CuCl(110) slab, reaction Cu(THF)* + THF(g) → Cu(THF)2* at a top Cu atom (originally bonded to 3 Cl), in-plane supercell area: 1.60 nm2 by rev-vdW-DF2//r²SCAN+rVV10 (remark: not checked against measurements; a state may be metastable; the whole slab distorted, so it may not be the real surface) → ΔE_uptake of the ligand -0.38 eV
α-cristobalite SiO2(101) with 4.9 single silanols per nm², reaction O-H* + GeH4 → O-GeH3* + H2 (first ligand exchange), 1.63 nm² cell by HSE06-D3(BJ)//r²SCAN+rVV10 with a CCSD(T) cluster correction (remark: not checked against measurements) → pre-reaction adsorption energy (negative = energetically favorable) -0.26 eV, net energy change from isolated reactants to isolated products -0.26 eV, relative energy of the adsorbed product state before desorption (separated reactants = 0) -0.34 eV, gaseous product desorption energy 0.08 eV
a free-standing (101) film of 8 cation layers cut from polar orthorhombic (Pca21) HfO2, polar axis c, with 1 × (F⁻ added on the positive face and H⁺ added on the negative face) per 36 Å² cell by HSE06 on r²SCAN+rVV10 geometries (remark: not checked against measurements; the bare film is only metastable) → reaction energy ΔE per +/− charge pair deposited on the surfaces of the adsorbate-free slab, with HF as reactant (negative if downhill) -3.543 eV
Si(110), with one H on each top Si atom, etch step (*Si)(*SiH)2SiH + Br2(g) → (*Si)(*SiH)2SiBr + HBr(g) (Br2 replacing H), 1.25 nm² cell by r²SCAN+rVV10 (remark: not checked against measurements) → energy of adsorption before reaction (negative = favourable) -0.30 eV, net energy change from isolated reactants to isolated products -1.95 eV
reaction CpH* → (Cp)* + H* on Al/Cu-terminated θ-CuAl2(101) by rev-vdW-DF2 (remark: this method missed its lab check) → activation energy from the adsorbed reactant 0.56 eV, E_a,app (from the gas-phase reactant) -0.13 eV
Zn2SnO4 (P4122) with Ga on 12.5% of the Zn sites (3.1×10²¹ cm⁻³), periodic array of neutral dopants, site beside 6 O, at the undoped r2SCAN lattice, site symmetry 2, no spin-orbit coupling by HSE06 on r²SCAN geometries (remark: this method missed its lab check; another form is close in energy, and other methods may prefer it) → rigid-band blue shift of the absorption edge of the undoped host at the same electron density 1.940 eV, electron optical mass (pristine host, rigid-band model, same carrier concentration) 0.567 mₑ, unscreened Drude plasma frequency of the pure host with equivalent rigid-band electron doping 2.74 eV
isolated HF molecule on free-standing monolayer 1H-MoS2 with two missing S atoms, one from each face and as near each other as the lattice allows by r²SCAN+rVV10 (remark: r2SCAN+rVV10 missed its lab check on the few such cases measured; the molecule can also react with the sheet) → physical adsorption energy (negative = energetically favorable) -0.226 eV
half-reaction [GeCl2(OH)2(H2O)](aq) + 2 H⁺(aq) + 2 e⁻ ⇌ [GeCl2(H2O)](aq) + 2 H2O by DLPNO-CCSD(T)/CBS//B3LYP-D4 plus ωB97M-V/SMD solvation with no outer waters (remark: the same calculation in ωB97M-V/SMD missed its lab check; the method's mean absolute error on like measurements is 0.29 V) → E°_red (vs. SHE) 0.12 V
Ge solute at the (11-24)[1-100] symmetrical tilt grain boundary in hcp Ru, solute concentration at the boundary of 1 atom/0.65 nm² by r2SCAN (remark: this method missed its lab check) → impurity segregation energy from substitutional solution in bulk ruthenium, energetically most favourable site (negative if bound) -1.04 eV
SiC (F-43m), Sn on Si's site at the Si core of the Lomer edge dislocation, Burgers vector 1/2⟨110⟩, line along ⟨110⟩, glide plane (001), core structure: 5/7 ring, one defect per 12.3 Å of line by r2SCAN (remark: the crystal between the cell's cores is strongly sheared) → d_NN(Sn) at the dislocation core, q = 0 2.16 angstrom, net atomic charge of Sn at the dislocation core from Löwdin population analysis, charge state 0 0.99 e, distance of the lowest-energy site from the dislocation core centre, charge state 0 2.4 angstrom, excess Voronoi cell volume in the defect-free core at its preferred segregation site (charge state 0) 12.6 %
O vacancy with added 2 F near the interface of SiO2 on Si0.75Ge0.25(001) strained to Si, within Si0.75Ge0.25, 0.3 Å from interface no. 1 by TASK (remark: one site in one model; shallow levels aren't counted; includes a wider rearrangement of the stack) → stable charge state across the Si0.75Ge0.25 band gap 0.00 e
GaN(10-10), with one OH on each top Ga and one H on each top N, surface O atom (bonded to Ga, and to Hf of the adsorbate; accepting an H bond from N; 0.1 Å below the adsorbate-free surface's top heavy atom) beside reacted Hf(NMe2)4 (split into C6H18HfN3 (on O) and C2H7N (with H from the slab, with no bond to the surface)), coverage 1.01 per nm² by r²SCAN on r²SCAN+rVV10 geometries (remark: other products may be lower) → Bader atomic charge q(O) in the electronic ground state -1.28 e, QTAIM charge of O in the presence of the core hole, including the hole's charge -0.77 e
fluorinated monoclinic HfO2(-111), with 18.3 F per nm², reaction Hf* + 4 F* + 3 Hhfac(g) → Hf vacancy + HfF(hfac)3(g) + 3 HF(g) at a top Hf atom (originally bonded to 6 F; already out on the surface, 6.3 Å from its lattice site), in a rebuilt form of the surface, 1.31 nm² cell by ωB97M-V//r²SCAN+rVV10 (remark: r2SCAN+rVV10 missed its lab check on which materials etch; the surface has many rebuilt forms, and lower ones may exist; the surface is metastable, as it has a lower form) → ΔE_rxn per atom removed (overall reaction) 1.83 eV
interfacial Ge dangling bond (Si₂Ge back-bonds) at SiO2 on unstrained Si0.5Ge0.5(001), 0.9 Å into the Si0.5Ge0.5 from interface 1, total charge 0, reaction: Ge-H → bare Ge + H in a nearby bond by HISS (remark: one path at one site in one model; the products have a lower arrangement; the same calculation in HSE06 missed its lab check) → activation energy for the reverse reaction, E_a,r 0.39 eV, E_FS − E_IS 2.07 eV
clean (0001) surface of Co, reaction AlMe* → Al* + Me* (further dissociation; following AlMe3 → AlMe2* + Me* and then AlMe2* → AlMe* + Me*; the grafted Al is bonded to three Co of the surface), 0.84 nm² simulation cell by r²SCAN+rVV10 → Bader partial charge of the reacting cobalt atom at the transition state -0.21 e, Bader partial charge of the reacting aluminum atom at the transition state 1.16 e, Bader partial charge of the reacting carbon atom at the transition state -0.49 e
gallium and vanadium co-doped tetragonal-phase Hf0.5Zr0.5O2 (P42/nmc), at 9.38% and 9.38% of cation sites, respectively, fully relaxed Hf13Zr13Ga3V3O64 supercell, one special quasi-random structure by HSE06 on r²SCAN+rVV10 geometries (remark: not checked against measurements; the tetragonal cell is distorted, and is tetragonal only on average) → theoretical band gap E_g (counting any defect levels) 3.71 eV
Si–N bond cleavage by aqueous OH⁻ in the silicon nitride cluster model Si(NH2)3-NH2, 1 extra explicit H2O, etchant concentration 1 mol/L, stepwise via adduct by ωB97M-V/SMD//B3LYP-D4 (remark: this method missed its lab check; the change with temperature is unreliable; with so few waters the barrier may be far off; ωB97M-V's Si-N barriers are far below those from measured etch rates) → effective activation Gibbs energy at 80 °C (maximum rise above the lowest preceding minimum, reactants included) 69.8 kJ mol⁻¹, log10 of the reaction rate per bond in 1/s from the Eyring equation at 80 °C with 1 M etchant 2.5
SiI3N(C(CH3)(NCH3))(CH3) adsorbed on Co/Si-terminated CoSi2(110) by detailed balance with unit sticking on rev-vdW-DF2 (remark: this method missed its lab check on binding energies; a lower, chelated state may have been missed; some starts fell apart, so it may be short-lived) → desorption rate constant at 200 °C, log10(k/s⁻¹) 10.9, desorption rate constant at 300 °C, log10(k/s⁻¹) 12.7, desorption rate constant at 400 °C, log10(k/s⁻¹) 13.9
inward diffusion of O at the Pd(111) surface, the most weakly bound atom of an adsorbed layer of 10.1 O atoms/nm² (6 per cell), with the others left on the surface, from its most stable site up to 2.15 Å deep to that 2.15 to 4.3 Å deep by r²SCAN+rVV10 on rescaled rev-vdW-DF2 geometries (remark: not checked against measurements; a host atom moved far off its site; metastable, as a structure with a displaced host atom lies lower; the saddle leads to a state with another adatom moved; not the effective barrier, as the route passes a lower minimum that would trap the atom) → energy of the saddle point relative to the starting site, without zero-point energy 1.45 eV
Ta(CH3)3(NH2)Cl2_ad + H_ad → Ta(CH3)2(NH2)Cl2_ad + CH4_ad on TaN(10-11) (ε phase, N-terminated) by optB88-vdW//rev-vdW-DF2 (remark: this method puts whole depositions too far uphill; a bond is so stretched that an adsorbate may be little more than its pieces; a pose with a barely broken bond is lower) → reaction energy with each species adsorbed separately -1.21 eV
AlN, Sc_Al-H_i, total spin moment of 1 μB in the 0 charge state and 0 μB in the -1 charge state by DD-r²SCAN (remark: one charge is never the lowest (negative U); such values missed their lab check) → PL band width W(0 K) for electron capture by the 0 state 0.78 eV, spectral width of the emission at T = 0 K (h⁺ capture, initial q = -1) 0.60 eV
GaAs, Ga_As-S_As, charge +1, Cs symmetry, atom: the defect's S, with 4 Ga as neighbours by RPBE at r²SCAN's lattice (remark: the ground state's spin is unsure) → Einstein frequency along the stiffest axis (all other atoms fixed, 64-site supercell, single k-point) 255 1/cm
amorphous In-Ga oxide (In:Ga = 1:5), O atom (bonded to 3 Ga at 1.86 to 2.32 Å), defect-free, quenched sample 5 by LAK on r²SCAN geometries (remark: such values missed their lab check; a learned potential made the glass; the sign means little, as η is near 1) → ¹⁷O NMR quadrupolar coupling parameter C_Q 4.74 MHz
Ti3SiC2 (P63/mmc, no. 194), Li_Ti, lowest-energy inequivalent site by PBEsol on r²SCAN geometries (remark: not checked against measurements) → Li impurity formation energy, referenced to bulk Li and bulk Ti 3.24 eV